Simulation summary

With r2SCAN+rVV10, we obtain for the tetragonal TiLi$_4$S$_4$ (001) surface in I$\bar{4}$2m, tetragonal an ionisation energy I at the semilocal level of 7.54 eV and an electron affinity at the semilocal level of 4.83 eV.
Calculations on the triclinic Hf$_2$Br$_6$Cl (001) surface in P$\bar{1}$, triclinic (against: TiO2) with r2SCAN+rVV10 yield an ionisation energy I at the semilocal level of 4.74 eV and an electron affinity at the semilocal level of 4.25 eV.
Calculations on the monoclinic BaAlO$_4$B (100) surface in C2/c, monoclinic with r²SCAN yield an ionisation energy I at the semilocal level of 6.08 eV and an electron affinity at the semilocal level of 0.75 eV.
Calculations on the chalcopyrite ZnSiAs$_2$ (110) surface with r2SCAN+rVV10 yield an ionisation energy I at the semilocal level of 5.21 eV and an electron affinity at the semilocal level of 3.85 eV.
Calculations on the anti-Ruddlesden-Popper Bi$_2$Ba$_4$O (001) surface (atoms: as cut) with r2SCAN+rVV10 yield an ionisation energy I at the semilocal level of 2.83 eV and an electron affinity at the semilocal level of 1.98 eV.
Calculations on the monoclinic TlSbO$_2$ (100) surface in P2$_1$/m, monoclinic with r2SCAN+rVV10 yield an ionisation energy I at the semilocal level of 5.14 eV and an electron affinity at the semilocal level of 2.79 eV.
Calculations on the tetragonal Al$_2$ZnSe$_4$ (100) surface in I$\bar{4}$, tetragonal with r2SCAN+rVV10 yield an ionisation energy I at the semilocal level of 7.09 eV and an electron affinity at the semilocal level of 4.19 eV.
With r2SCAN+rVV10, we obtain for the trigonal UHg$_3$Cl$_{12}$ (0001) surface in P$\bar{3}$1m, trigonal an ionisation energy I at the semilocal level of 7.87 eV and an electron affinity at the semilocal level of 6.43 eV.
Calculations on the orthorhombic BeTl$_2$Se$_2$ (010) surface in Ibam, orthorhombic with r2SCAN+rVV10 yield an ionisation energy I at the semilocal level of 4.15 eV and an electron affinity at the semilocal level of 3.10 eV.
Calculations on the monoclinic SnPbP$_2$S$_6$ (10$\bar{1}$) surface in P2$_1$, monoclinic with r2SCAN+rVV10 yield an ionisation energy I at the semilocal level of 5.69 eV and an electron affinity at the semilocal level of 3.68 eV.
Calculations on the trigonal InHgIO$_6$ (10$\bar{1}$0) surface in P321, trigonal with r2SCAN+rVV10 yield an ionisation energy I at the semilocal level of 8.13 eV and an electron affinity at the semilocal level of 7.33 eV.
With r2SCAN+rVV10, we obtain for the monoclinic Si$_2$O$_3$Cl$_2$ (001) surface in C2, monoclinic an ionisation energy I at the semilocal level of 8.50 eV and an electron affinity at the semilocal level of 2.10 eV.